[r2SCAN meta-GGA] Zr3Si3N8 in R3, neutral N vacancy (next to 3 Si), 28-atom cell: net spin magnetisation per cell = 0.999 Bohr magnetons, largest atomic spin magnetic moment = 0.083 Bohr magnetons
[HSE06 hybrid DFT] triclinic ordered AlP0.2Sb0.2As0.6 in P1, #1, point defect V_{Al}⁰ (next to 2 As and 2 P), supercell size: 30 atoms (remark: doubtful): net spin magnetisation per cell = 1 Bohr magnetons
[r2SCAN meta-GGA] tetragonal V2CoNiSi2 in P-4m2, #115, point defect Nb_{V}, 1 of 8 replaced: net spin magnetisation per cell = 3.942 Bohr magnetons, largest atomic spin magnetic moment = 0.669 Bohr magnetons
[r2SCAN+rVV10] orthorhombic Li2VAlO4 in Pmmn, #59, point defect Li_{V}⁰, supercell size: 32 atoms: net spin magnetisation per cell = 4 Bohr magnetons, largest atomic spin magnetic moment = 1.112 Bohr magnetons
[HSE06 hybrid DFT] Rb2Sn2O3 in R-3m, Ba substituting for Rb (site 1 of 2), 1 in 8 (remark: doubtful): net spin magnetisation per cell = 1 Bohr magnetons
[GGA-PBE] HfZr2TiO8 in Pm, neutral H interstitial, 24-atom cell: net spin magnetisation per cell = 1 Bohr magnetons
[r2SCAN meta-GGA] inverse spinel cadmium orthostannate in Imma, #74, point defect P_{O} (next to 3 Cd and 1 Sn), 1 of 16 replaced (remark: doubtful): net spin magnetisation per cell = 0.223 Bohr magnetons, largest atomic spin magnetic moment = 0.071 Bohr magnetons
[GGA-PBE] monoclinic B12GeC2 in Cm, #8, point defect Si_{B} (site 2 of 8), 1 of 24 replaced (remark: doubtful): net spin magnetisation per cell = 0.348 Bohr magnetons, largest atomic spin magnetic moment = 0.150 Bohr magnetons
[PBEsol+U] Ti2N2O in Cmc21, P substituting for O, 1 in 6: net spin magnetisation per cell = 1 Bohr magnetons, largest atomic spin magnetic moment = 0.646 Bohr magnetons
[HSE06 hybrid DFT] trigonal ordered Ga0.5Al0.5Se0.5S0.5 in P3m1, #156, point defect Ge_{Ga} (next to 1 Ga and 3 S), 1 of 8 replaced (remark: doubtful): net spin magnetisation per cell = 0.500 Bohr magnetons, largest atomic spin magnetic moment = 0.099 Bohr magnetons
[r2SCAN meta-GGA] chalcopyrite Ga0.5Al0.5P, point defect Si_{Al}, 1 of 8 replaced (remark: doubtful): net spin magnetisation per cell = 0.478 Bohr magnetons, largest atomic spin magnetic moment = 0.045 Bohr magnetons
[GGA-PBE] monoclinic ordered MgGa1.5Al0.5O4 in Cm, #8, point defect Mg_{Ga}⁰ (4-fold site), supercell size: 28 atoms (remark: doubtful): net spin magnetisation per cell = 0.999 Bohr magnetons
[PBE+D3(BJ)] hexagonal InTe (indium(II) telluride) in P63/mmc, #194, point defect Pb_{In}, -1.2% (0001) epitaxial strain, dopant fraction 1/16 (remark: doubtful: the moment doesn't fit the electron count, so bands are partly filled on this k-mesh): net spin magnetisation per cell = 0.556 Bohr magnetons, largest atomic spin magnetic moment = 0.060 Bohr magnetons
[PBE+D3] fluorite-type strontium dichloride in Fm-3m, #225, point defect V_{Sr}⁰, supercell size: 24 atoms: net spin magnetisation per cell = 1.915 Bohr magnetons, largest atomic spin magnetic moment = 0.178 Bohr magnetons
[PBE+D3] novgorodovaite (CaCH2O3Cl), point defect V_{Cl}⁰, supercell size: 32 atoms: net spin magnetisation per cell = 1 Bohr magnetons, largest atomic spin magnetic moment = 0.176 Bohr magnetons
[GGA-PBEsol] rhombohedral AlBN2 in R3m, #160, point defect Si_{N} (site 4 of 4), 1 of 16 replaced (remark: doubtful): net spin magnetisation per cell = 0.112 Bohr magnetons, largest atomic spin magnetic moment = 0.030 Bohr magnetons
[RPBE+D3] Ga2TeSe in P3m1, As substituting for Se (site 2 of 4), 25% As (remark: doubtful): net spin magnetisation per cell = 0.066 Bohr magnetons, largest atomic spin magnetic moment = 0.022 Bohr magnetons
[GGA-PBE] tetragonal CsRb4Ca2As3 in I4/mmm, #139, point defect V_{As}⁰ (4-fold site), supercell size: 30 atoms (remark: doubtful): net spin magnetisation per cell = 0.151 Bohr magnetons, largest atomic spin magnetic moment = 0.003 Bohr magnetons
[PBE+D3(BJ)] orthorhombic Cs2SnBr3I3 in Fmm2, #42, point defect Te_{Br} (site 2 of 2), 1 of 12 replaced: net spin magnetisation per cell = 1 Bohr magnetons, largest atomic spin magnetic moment = 0.678 Bohr magnetons
[DFT-LDA] trigonal Ga3Al3PAs5 in P3m1, #156, point defect Ge_{As} (site 5 of 5), 1 of 20 replaced (remark: doubtful: the moment doesn't fit the electron count, so bands are partly filled on this k-mesh): net spin magnetisation per cell = 0.555 Bohr magnetons, largest atomic spin magnetic moment = 0.080 Bohr magnetons
[r2SCAN meta-GGA] spinel trisilicon tetranitride, point defect In_{Si} (6-fold site), 1 of 12 replaced (remark: doubtful: the moment doesn't fit the electron count, so bands are partly filled on this k-mesh): net spin magnetisation per cell = 0.555 Bohr magnetons, largest atomic spin magnetic moment = 0.071 Bohr magnetons
[GGA-PBEsol] monoclinic CdMnTe2 in Cm, #8, point defect Br_{Te} (next to 1 Cd and 3 Mn), 1 of 16 replaced (remark: doubtful): net spin magnetisation per cell = 0.025 Bohr magnetons, largest atomic spin magnetic moment = 4.065 Bohr magnetons
[GGA-PBEsol] orthorhombic BN (boron nitride) in Cmc21, #36, point defect H_{i}⁰, +1.6% biaxial strain in the (11-20) plane, 32-atom supercell: net spin magnetisation per cell = 1 Bohr magnetons, largest atomic spin magnetic moment = 0.330 Bohr magnetons
[PBEsol+D3(BJ)] monoclinic CsK5Cl6 in C2/m, #12, point defect Te_{Cl} (next to 6 K), 16.7% Te-doped (remark: doubtful: the moment doesn't fit the electron count, so bands are partly filled on this k-mesh): net spin magnetisation per cell = 0.600 Bohr magnetons, largest atomic spin magnetic moment = 0.271 Bohr magnetons
[GGA-PBEsol] tetragonal BaMn2Sb2 in I4/mmm, #139, point defect V_{Ba}⁰, supercell size: 25 atoms: net spin magnetisation per cell = 0.000 Bohr magnetons, largest atomic spin magnetic moment = 3.451 Bohr magnetons
[GGA-PBE] In3P2As in P3m1, neutral As vacancy, 24-atom cell (remark: doubtful): net spin magnetisation per cell = 0.493 Bohr magnetons, largest atomic spin magnetic moment = 0.029 Bohr magnetons
[r2SCAN meta-GGA] tetragonal ordered Sn0.5Si0.5O2 in I41/amd, #141, point defect V_{Si}⁰, supercell size: 36 atoms: net spin magnetisation per cell = 4 Bohr magnetons, largest atomic spin magnetic moment = 0.754 Bohr magnetons
[GGA-PBE] cubic Ge3N4 (germanium(IV) nitride) in I-43d, #220, point defect V_{Ge}⁰, supercell size: 28 atoms: net spin magnetisation per cell = 4 Bohr magnetons, largest atomic spin magnetic moment = 0.776 Bohr magnetons
[GGA-PBE] monoclinic GaAl2N3 in Cm, #8, point defect V_{N}⁰ (site 3 of 6), supercell size: 36 atoms (remark: doubtful: the moment doesn't fit the electron count, so bands are partly filled on this k-mesh): net spin magnetisation per cell = 0.777 Bohr magnetons, largest atomic spin magnetic moment = 0.127 Bohr magnetons
[optB88-vdW] rhombohedral ordered Ba0.5Sr0.5TiO3 in R3m, #160, point defect V_{Ti}⁰ (site 2 of 2), supercell size: 30 atoms: net spin magnetisation per cell = 4 Bohr magnetons, largest atomic spin magnetic moment = 0.802 Bohr magnetons
[HSE06 hybrid DFT] β-BiI in C2/m, Se substituting for I (site 2 of 2), 1 in 12 (remark: doubtful): net spin magnetisation per cell = 1 Bohr magnetons
[WC] trigonal Ga2AlP2As in P3m1, #156, point defect Sn_{P} (next to 1 Al and 3 Ga), 25% Sn-doped (remark: doubtful): net spin magnetisation per cell = 0.306 Bohr magnetons, largest atomic spin magnetic moment = 0.074 Bohr magnetons